Relaxed structures from a DFT study of Rh(CH2CHCH2)3 adsorbed on Rh(111)

They can include metastable forms and reference structures, such as a clean host or a free molecule. Learned potentials proposed many of the starting structures, and made any amorphous part.

A slab (C9H15Rh101), relaxed in rev-vdW-DF2 with the first 50 atoms held:
125
Lattice="13.4753 0 0 -6.7377 11.67 0 0 0 27.5" pbc="T T F"
Rh 0 1.556 6
Rh 2.695 1.556 6
Rh 5.39 1.556 6
Rh 8.085 1.556 6
Rh 10.78 1.556 6
Rh -1.347 3.89 6
Rh 1.348 3.89 6
Rh 4.043 3.89 6
Rh 6.738 3.89 6
Rh 9.433 3.89 6
Rh -2.695 6.224 6
Rh 0 6.224 6
Rh 2.695 6.224 6
Rh 5.39 6.224 6
Rh 8.085 6.224 6
Rh -4.043 8.558 6
Rh -1.347 8.558 6
Rh 1.348 8.558 6
Rh 4.043 8.558 6
Rh 6.738 8.558 6
Rh -5.39 10.892 6
Rh -2.695 10.892 6
Rh 0 10.892 6
Rh 2.695 10.892 6
Rh 5.39 10.892 6
Rh 1.348 0.778 8.2
Rh 4.043 0.778 8.2
Rh 6.738 0.778 8.2
Rh 9.433 0.778 8.2
Rh 12.128 0.778 8.2
Rh 0 3.112 8.2
Rh 2.695 3.112 8.2
Rh 5.39 3.112 8.2
Rh 8.085 3.112 8.2
Rh 10.78 3.112 8.2
Rh -1.347 5.446 8.2
Rh 1.348 5.446 8.2
Rh 4.043 5.446 8.2
Rh 6.738 5.446 8.2
Rh 9.433 5.446 8.2
Rh -2.695 7.78 8.2
Rh 0 7.78 8.2
Rh 2.695 7.78 8.2
Rh 5.39 7.78 8.2
Rh 8.085 7.78 8.2
Rh -4.043 10.114 8.2
Rh -1.347 10.114 8.2
Rh 1.348 10.114 8.2
Rh 4.043 10.114 8.2
Rh 6.738 10.114 8.2
Rh 0.001 0.005 10.378
Rh 2.685 0 10.372
Rh 5.387 -0.001 10.356
Rh 8.085 0 10.357
Rh -1.334 2.328 10.377
Rh 1.339 2.341 10.372
Rh 4.029 2.328 10.367
Rh 6.735 2.333 10.359
Rh 9.437 2.332 10.359
Rh -2.69 4.663 10.361
Rh 0.007 4.661 10.373
Rh 2.684 4.662 10.374
Rh 5.384 4.666 10.358
Rh 8.084 4.667 10.358
Rh -1.346 6.997 10.363
Rh 1.347 6.996 10.359
Rh 4.039 6.996 10.36
Rh 6.737 7.011 10.376
Rh 9.432 6.999 10.356
Rh -2.695 9.335 10.354
Rh 0 9.335 10.36
Rh 2.696 9.335 10.356
Rh 5.393 9.336 10.356
Rh 8.081 9.341 10.365
Rh 4.052 11.667 10.371
Rh 2.732 1.546 12.53
Rh 5.401 1.554 12.528
Rh 8.082 1.555 12.529
Rh 10.753 1.559 12.524
Rh -1.371 3.911 12.523
Rh 4.06 3.898 12.525
Rh 6.74 3.888 12.531
Rh 9.427 3.891 12.531
Rh -2.698 6.222 12.531
Rh 0.001 6.236 12.532
Rh 2.696 6.228 12.533
Rh 5.393 6.217 12.534
Rh 8.087 6.214 12.532
Rh -4.031 8.54 12.517
Rh 4.037 8.543 12.52
Rh -1.344 8.556 12.529
Rh 1.347 8.56 12.528
Rh -2.685 10.882 12.523
Rh 0 10.889 12.53
Rh 2.687 10.892 12.524
Rh -0.002 1.575 12.631
Rh 1.351 3.915 12.647
Rh 6.735 8.544 12.56
Rh -5.384 10.845 12.567
Rh 5.378 10.863 12.557
H 13.03 0.308 14.06
H 2.127 1.456 14.574
C 1.15 1.99 14.562
C 1.228 3.436 14.718
H -4.183 9.299 14.715
C -0.034 1.22 14.788
H 3.984 9.519 14.774
H 2.164 3.815 15.146
H 0.332 3.917 15.133
Rh 6.817 10.643 15.176
H -0.88 1.73 15.264
H 7.445 7.794 15.383
C -4.796 9.551 15.595
C 4.728 9.644 15.569
H 11.052 0.077 15.75
H -3.929 11.515 15.728
C 7.612 8.708 15.96
H 5.033 8.731 16.08
C -4.671 10.838 16.159
C 4.879 10.904 16.162
H 7.253 8.688 16.992
C 5.91 11.122 17.115
H -4.922 11.018 17.205
H 12.816 0.462 17.493
H 6.196 10.319 17.798
